Computed values

## wurtzite CdTe (P63mc), neutral missing tellurium atom (v_Te), Te-rich environment, 36 atoms per supercell
r²SCAN results
remark: doubtful
E_f: 2.89 eV

## barium gallium aluminum silicide Ba2GaAl4Si3 (P-4m2), neutral barium on the gallium site (Ba_Ga), 40-atom cell, μi = μi(pure element)
HSE06 results
remark: doubtful: it includes the strain energy of another functional's geometry
E_f: 3.70 eV

## silver fluoride AgF3 (Im-3), neutral copper in an interstitial position (Cu_i), F-rich environment, 32 atoms per supercell
r²SCAN results
remark: doubtful
E_f: -3.54 eV

## intermetallic Hf2Mn3Fe (R-3m), neutral hafnium on the iron site (Hf_Fe), 24-atom cell, μi = μi(pure element)
MACE-MPA-0 (machine-learned potential) results
E_f: 1.92 eV